Computed values

According to a learned potential, amorphous As10Sb9Se81 has a density of 4.419 g/cc and an atomic number density of 32.287 atoms/nm³.

At the r2SCAN level, a-W$_{71}$Mg$_{29}$ (at.%) (remark: a learned potential made the glass) shows a density of 12.918 g/cc, a CN_avg of 12.5, an average bond length of 2.929 Å and a formation energy of 0.482 eV per atom.